Simulation summary

ZrPtPdZn (#119)
functional: PBEsol
calculated energy gap: 0.00 eV

CsRb₂MnO₄ (#82)
functional: HISS
C11: 45.39 GPa
C12: 22.52 GPa
C13: 29.59 GPa
C33: 47.07 GPa
C44: -30.06 GPa
largest atomic spin magnetic moment: 1.688 μ_B

PbSi₃CGe₃ (#25)
functional: LDA
near-Fermi-level density of states (DOS, window half-width ≈ 0.2 eV): 0.022 states/eV per atom

MgSnO₂ (#107), +0.5% biaxial strain in the (100) plane
functional: HSE06+D3
calculated lowest direct bandgap: 3.115 eV